Computed values

compound, case, functional, remark, result
gaseous BCl2(NH2)⁺, "doublet, cation of: aminodichloroborane", ωB97X-D3(BJ), -, Hirshfeld charge on the B atom 0.26 e; Hirshfeld charge on each Cl atom 0.11 e; Hirshfeld charge on the amido ligand 0.53 e; Hirshfeld spin population on the B atom 0.02; Hirshfeld spin population on each Cl atom 0.07; Hirshfeld spin population on the amido ligand 0.83
gaseous BH2(NHtBu)⁺, "doublet, cation of: (tert-butylamino)borane", ωB97X-D3(BJ), -, Hirshfeld charge on the B atom 0.30 e; Hirshfeld charge on each lone H on the central B 0.01 e; Hirshfeld charge on the tert-butylamido ligand 0.69 e; Hirshfeld spin population on the B atom 0.07; Hirshfeld spin population on each lone H on the central B 0.04; Hirshfeld spin population on the tert-butylamido ligand 0.84
gaseous BH3⁺, "doublet, cation of: borane", ωB97X-D3(BJ), -, Hirshfeld charge on the B atom 0.57 e; least positive Hirshfeld charge on one H atom 0.07 e; most positive Hirshfeld charge on one H atom 0.18 e; Hirshfeld spin population on the B atom 0.47; lowest Hirshfeld spin population on one H atom 0.01; highest Hirshfeld spin population on one H atom 0.26
gaseous BFI⁺, "singlet, cation of: fluoroiodoboron", ωB97X-D3(BJ), -, Hirshfeld charge on the B atom 0.49 e; Hirshfeld charge on the F atom 0.03 e; Hirshfeld charge on the I atom 0.48 e
gaseous B(CF3), name: (trifluoromethyl)boron, ωB97X-D3(BJ), -, Hirshfeld charge on the B atom 0.10 e; Hirshfeld charge on the trifluoromethyl ligand -0.10 e
gaseous BHBr2, name: dibromoborane, ωB97X-D3(BJ), -, Hirshfeld charge on the B atom 0.11 e; Hirshfeld charge on the H atom -0.04 e; Hirshfeld charge on each Br atom -0.04 e
gaseous BHCl⁺, "singlet, cation of: chlorohydridoboron", ωB97X-D3(BJ), -, Hirshfeld charge on the B atom 0.56 e; Hirshfeld charge on the H atom 0.09 e; Hirshfeld charge on the Cl atom 0.34 e
gaseous BH3(NMe3)⁺, "doublet, cation of: trihydrido(trimethylamine)boron", ωB97X-D3(BJ), -, Hirshfeld charge on the B atom 0.14 e; least positive Hirshfeld charge on one lone H on the central B -0.03 e; most positive Hirshfeld charge on one lone H on the central B 0.10 e; Hirshfeld charge on the trimethylamine ligand 0.69 e; Hirshfeld spin population on the B atom 0.44; lowest Hirshfeld spin population on one lone H on the central B 0.02
gaseous BCl3(PH3)⁻, "doublet, anion of: trichloro(phosphine)boron", ωB97X-D3(BJ), -, Hirshfeld charge on the B atom -0.03 e; least positive Hirshfeld charge on one Cl atom -0.25 e; most positive Hirshfeld charge on one Cl atom -0.24 e; Hirshfeld charge on the phosphine ligand -0.23 e; Hirshfeld spin population on the B atom 0.22; lowest Hirshfeld spin population on one Cl atom 0.02
gaseous B(SH)⁺, "doublet, cation of: (sulfanyl)boron", ωB97X-D3(BJ), -, Hirshfeld charge on the B atom 0.54 e; Hirshfeld charge on the sulfanyl ligand 0.46 e; Hirshfeld spin population on the B atom 0.91; Hirshfeld spin population on the sulfanyl ligand 0.10
gaseous BFI2, name: fluorodiiodoborane, ωB97X-D3(BJ), -, Hirshfeld charge on the B atom 0.15 e; Hirshfeld charge on the F atom -0.12 e; Hirshfeld charge on each I atom -0.01 e
gaseous BCl3(OH2), name: aquatrichloroboron, ωB97X-D3(BJ), -, Hirshfeld charge on the B atom 0.10 e; least positive Hirshfeld charge on one Cl atom -0.17 e; most positive Hirshfeld charge on one Cl atom -0.14 e; Hirshfeld charge on the aqua ligand 0.35 e
gaseous BO2⁺, "triplet, cation of: boron dioxide", ωB97X-D3(BJ), -, Hirshfeld charge on the B atom 0.72 e; Hirshfeld charge on each O atom 0.14 e; Hirshfeld spin population on the B atom 0.06; Hirshfeld spin population on each O atom 0.97
gaseous BMe3, name: trimethylborane, ωB97X-D3(BJ), -, Hirshfeld charge on the B atom 0.20 e; Hirshfeld charge on each methyl ligand -0.07 e
gaseous B(vinyl)⁻, "doublet, anion of: vinylboron", ωB97X-D3(BJ), -, Hirshfeld charge on the B atom -0.45 e; Hirshfeld charge on the vinyl ligand -0.55 e; Hirshfeld spin population on the B atom 0.41; Hirshfeld spin population on the vinyl ligand 0.59
gaseous B(SH)3⁻, "doublet, anion of: tris(sulfanyl)borane", ωB97X-D3(BJ), the ion is at best metastable, Hirshfeld charge on the B atom -0.19 e; least positive Hirshfeld charge on one sulfanyl ligand -0.29 e; most positive Hirshfeld charge on one sulfanyl ligand -0.25 e; Hirshfeld spin population on the B atom 0.57; lowest Hirshfeld spin population on one sulfanyl ligand 0.13; highest Hirshfeld spin population on one sulfanyl ligand 0.17